{"compound": "LiTaO3", "space_group": "R3c", "system": "LiNbO3-type structure, in tension along [2-1-13], other stresses relaxed", "method": "RPBE", "remark": "not checked against measurements", "critical engineering strain εc at peak tensile stress [%]": 6.2}
{"compound": "Au", "space_group": "Fm3̄m", "system": "[100] tensile deformation with full transverse and shear relaxation", "method": "DFT-r2SCAN", "remark": "not checked against measurements; in r2SCAN an instability sets in before the peak", "critical engineering strain εc at peak tensile stress [%]": 32.5}
{"compound": "SiC", "space_group": "P63mc", "system": "4H polytype, in tension along [2-1-10], other stresses relaxed", "method": "DFT-r2SCAN", "remark": "not checked against measurements", "critical engineering strain εc at peak tensile stress [%]": 27.5}
{"compound": "NiSi", "space_group": "Pnma", "system": "MnP-type structure, axes b < a < c, in tension along [010], other stresses relaxed", "method": "DFT-r2SCAN", "remark": "not checked against measurements; not well converged with the k-mesh, so an early peak may not be real", "critical engineering strain εc at peak tensile stress [%]": 16.6}
{"compound": "GeTe", "space_group": "R3m", "system": "polar rhombohedral structure, in tension along [0001], other stresses relaxed", "method": "DFT-r2SCAN", "remark": "not checked against measurements; the functionals may not fail in the same way", "critical engineering strain εc at peak tensile stress [%]": 11}
{"compound": "MoSi₂", "space_group": "I4/mmm", "system": "C11b structure, uniaxial tension along [100], all other stress components relaxed", "method": "DFT-PBEsol", "remark": "not checked against measurements; in r2SCAN an instability sets in before the peak", "critical engineering strain εc at peak tensile stress [%]": 15}
{"compound": "Nb", "space_group": "Im3̄m", "system": "[100] tensile deformation with full transverse and shear relaxation", "method": "RPBE", "remark": "not checked against measurements; in r2SCAN an instability sets in before the peak", "critical engineering strain εc at peak tensile stress [%]": 17.5}
{"compound": "NbN", "space_group": "Fm3̄m", "system": "[100] tensile deformation with full transverse and shear relaxation", "method": "DFT-r2SCAN", "remark": "not checked against measurements; in r2SCAN the structure is unstable, or nearly so, even before it's strained; earlier instabilities weren't tested", "critical engineering strain εc at peak tensile stress [%]": 12.5}